DFT results

| crystal | system | functional | remark | result |
|---|---|---|---|---|
| Mo(110) with one threefold-site O atom per two top-layer Mo atoms (2×1 periodicity) | Si atom (in SiH3; bonded to 3 H, and to O of the surface) of reacted SiH4 (split into SiH3 (on O) and H (on Mo)), surface coverage 0.89 nm⁻² | RPBE ΔSCF on r2SCAN+rVV10 geometries | its lab check passed, but had no case like this; other products may be lower | core-level Si 2p3/2 binding energy (from the Fermi level, calibrated to one measured line) 101.35 eV |
| La–Y co-doped polar o-phase Hf0.5Zr0.5O2 (Pca2_1) with La on 3.12% and Y on 3.12% of cation sites, compensated by vacancies on 1.56% of O sites | fully relaxed, one Hf15Zr15LaYO63 SQS, lowest unconstrained polarization switching pathway found for 32 f.u. | r2SCAN+rVV10 | not checked against measurements | switching barrier 40.7 meV per formula unit |